Computed values

compound, space group, case, theory, remark, result
ordered Si0.5Ge0.5O2, Cmmm, ε_biax = -1.5% in the (001) plane, DFT (PBEsol), -, volume 8 Å³ per atom
Hf2N2O, Cmcm, using the Ti2N2O cell parameters, DFT (PBEsol), -, mean distance to the nearest neighbour 1.983 Å; mean distance from the Hf site to its 4 nearest neighbours 2.063 Å
ordered Hf0.5Zr0.5Cl3, P312, 3 GPa, PBE+D3(BJ), -, density of states within about 0.2 eV of the Fermi level 0.740 states/eV per atom
ordered AlP0.5Sb0.5, P-4m2, "Pm ordering, 67% unlike pairs", DFT (PBEsol), -, energy relative to the R3m order -14.94 meV/atom
BaAl2HfO6, P4/mmm, -, DFT (PBE), -, hole mass (harmonic mean over directions) 2.051 m_e; shear modulus (Hill average) 117.9 GPa; Young's modulus (Hill average) 291.9 GPa; elastic constant C11 306.3 GPa; elastic constant C12 161.6 GPa
HgZn3Te4, Amm2, -1% uniaxial strain along [010], DFT (PBEsol), -, longest distance from Hg to its first shell of neighbours 2.772 Å; mean transverse strain 0.302 %
Zn4SSe2Te, C2/m, -, RPBE, -, density of states within about 0.2 eV of the Fermi level 0.119 states/eV per atom
Hg3S2Te, I4/mmm, -, MACE-MPA-0 (machine-learned potential), -, shear modulus (Hill average) 17.60 GPa; Young's modulus (Hill average) 47.72 GPa; elastic constant C11 75.72 GPa; elastic constant C12 41.95 GPa; elastic constant C13 41.74 GPa; elastic constant C33 96.25 GPa
ordered Si0.5Ge0.5, I-4m2, -, LDA (VWN), -, density of states within about 0.2 eV of the Fermi level 0.365 states/eV per atom; mean Fermi velocity 13.13 10⁵ m/s
CsCl-type AlIr, -, -, DFT (PBE), doubtful, density of states within about 0.2 eV of the Fermi level 0.284 states/eV per atom
Hf3Mo3Sn2, R32, -, SevenNet-l3i5 (machine-learned potential), without LO-TO splitting, top optical phonon 212 cm⁻¹
BaVO3, P1, -, DFT (r2SCAN), -, largest spin moment on one atom 1.680 μB
CuIn2, P-3m1, -, DFT (PBE), -, energy of formation 0.1 eV per atom
GaAlO3, R32, "R32 ordering, 12% unlike pairs", LAK, doubtful: it includes the strain energy of another functional's geometry, energy relative to the R-3 order 9.263 meV/atom
ordered SnSe1.25S0.75, Cm, "+2% (010) biaxial strain, out-of-plane dimension fixed", DFT (r2SCAN), -, mean distance to the nearest neighbour 2.657 Å; shortest distance from S to its first shell of neighbours 2.597 Å; longest distance from S to its first shell of neighbours 2.627 Å
Zr2WC3, I4/mmm, -, DFT (PBE), -, volume 12 Å³ per atom
ordered W0.5Mo0.5S2, -, "isolated sheet, in-plane εxx = εyy = -0.75%", DFT (PBE), -, calculated smallest direct gap 1.768 eV
W3MoSe8, Pmm2, -, DFT (PBE), -, calculated smallest direct gap 1.177 eV
CoNi2Cu2, R3m, -, AM05, -, calculated band gap 0.0 eV
W2SSe3, -, "sheet, +1% uniaxial strain in its plane, at right angles to a shortest lattice vector", SCAN, -, mean electron mass 0.29 electron masses
CdHgZn2Te4, R3m, ε_biax = +2.25% in the (0001) plane, DFT (PBEsol), -, "energy relative to the unstrained cell 7.462 meV/atom; mean in-plane stress, positive in tension 1.731 GPa"
CoCu3, Pmmm, ε_biax = +3% in the (001) plane, DFT (PBE), -, net moment 0.4 μB per atom
Mn2PtNi5, P4/mmm, -, SevenNet-l3i5 (machine-learned potential), -, lowest optical phonon at the zone centre (negative if imaginary) 105.1 cm⁻¹
SnGe2Si3N8, Pm, ε_biax = +2.4% in the (001) plane, DFT-LDA, -, calculated band gap 2.3 eV